BaCoAm<sub>2</sub>S<sub>5</sub> (I4/mcm, No. 140) by HSE06 => calculated direct gap E<sub>g</sub>^dir 1.15 eV
Sr<sub>3</sub>Pd<sub>8</sub>Bi (R3m, No. 160) by r2SCAN => unscreened Drude ħω_p 2.43 eV, lowest unscreened intraband plasma energy over electric-field directions 1.94 eV, lowest-energy plasmon 8.87 eV, localized surface plasmon resonance quality factor −ε<sub>1</sub>/ε<sub>2</sub> at 633 nm 0.07, α<sub>s</sub> (opaque sample) 45 %, visible light transmittance of a 10 nm film 27 %
Nb<sub>5</sub>Mo (Cmmm, No. 65) by r2SCAN => calculated energy band gap 0.00 eV
AgNbWO<sub>6</sub> (P-31c, No. 163) by r2SCAN => atomic volume 13.2 Å3/atom